| Crystal | Case | Theory | Remark | Result |
|---|---|---|---|---|
| SiH3* on Si-terminated Mo3Si(110) precovered with 14.8 Si*/nm² | periodic surface cell of 1.35 square nanometres | rev-vdW-DF2 | this method missed its lab check on clean surfaces; the surface itself rearranges; the layer has a lower arrangement that the search missed | E_f (vs. SiH4(g), H2(g)) -0.54 eV; ΔE_ads relative to the clean surface (positive = weaker adsorption) 0.64 eV |
| Ag at the (11-24)[1-100] symmetric tilt grain boundary in hcp Ru | one solute atom per 0.65 nm² | PBEsol | the same calculation in r2SCAN missed its lab check | solute segregation energy to the lowest-energy site from a substitutional site in bulk Ru (negative if bound) -1.20 eV |
| bare AlN(10-10) | Si atom (in C6H16NSi; bonded to 2 H and N, and to N of the surface) of reacted SiH3(NiPr2) (split into C6H16NSi (on Al and N) and H (on Al)), coverage 1.08 per nm² | r²SCAN ΔSCF on r²SCAN+rVV10 geometries | not checked against measurements; other products may be lower | Si 2p3/2 binding energy shift relative to Si bonded to 3 H and N in gas-phase SiH3(NiPr2) 0.06 eV; ΔE_IS(Si 2p3/2) vs. Si bonded to 3 H and N in gaseous SiH3(NiPr2) 1.47 eV; ΔE_FS(Si 2p3/2) vs. Si(3 H, N) in SiH3(NiPr2)(g) -1.41 eV |
| fluorinated wurtzite ZnO (10-10) surface with an F coverage of 11.9 nm⁻² | ligand transfer F* + Al(NMe2)3 → NMe2* + AlF(NMe2)2, which hands NMe2 to a top Zn atom (originally bonded to 4 F and 1 O), in-plane supercell area: 1.34 nm2 | r²SCAN+rVV10 | this method missed its lab check on barriers; a lower path may exist; a more strongly bound state lies off this path; its electronic state is in doubt; the surface is metastable, as it has a lower form | overall activation barrier including product desorption (maximum energy increase from any state to a subsequent one) 1.69 eV |
| amorphous SiO2 slab with an areal density of 4.1 OH per nm² | etch step (*O)2Si(OH)2 + HF(g) + H2O(g) → (*O)SiF(OH)2 + *OH + H2O(g) (HF breaking the Si-O back bond, with H2O as the proton's relay), initial Si site coordination: 4 O at 1.60/1.63/1.64/1.64 Å, A_cell = 1.45 nm² | transition-state theory on ωB97M-V//r²SCAN+rVV10 | r2SCAN+rVV10 missed its lab check on barriers; one patch of a glass that a learned potential made; one site of one small amorphous model; the surface is metastable, as it has a lower form | lg(k/s⁻¹) at 25 °C, reactant already adsorbed -3.0; lg(k/s⁻¹) at 250 °C, reactant already adsorbed 3.1; lg(k/s⁻¹) at 600 °C, reactant already adsorbed 6.4 |
| SiH3N(CH3)2 on silicon-terminated tetragonal WSi2(112) with a pre-existing CH3 coverage of 4.8 per nm² | periodic surface cell of 1.24 square nanometres | optB88-vdW//rev-vdW-DF2 | the same calculation in rev-vdW-DF2 missed its lab check on clean surfaces | energy of adsorption (negative = exothermic) -0.43 eV |
| CH3OH* → CH3* + OH* on CH2CHCH2-precovered Mo(110) (2.7 CH2CHCH2/nm²) | periodic surface cell of 1.12 square nanometres | harmonic transition-state theory on r²SCAN+rVV10//rev-vdW-DF2 | the same calculation in rev-vdW-DF2 missed its lab check on clean surfaces' barriers; any barrier to entering the layer is left out; only an estimate, as no saddle converged | common logarithm of the reaction probability per surface collision from the gas phase at 300 °C, layer blocking not included -1.7 |
| the reaction PF2* → PF* + F* on Al/Ru-terminated RuAl(110) | - | harmonic transition-state theory on r²SCAN+rVV10//rev-vdW-DF2 | the same calculation in rev-vdW-DF2 missed its lab check on barriers; the slab's lower magnetic state isn't used | 200 °C forward rate constant, log10(k/s⁻¹) 9.5; 300 °C forward rate constant, log10(k/s⁻¹) 10.1; 400 °C forward rate constant, log10(k/s⁻¹) 10.5; log10 of the reverse rate constant in s⁻¹ at 300 °C, per site at unit coverages 8.4 |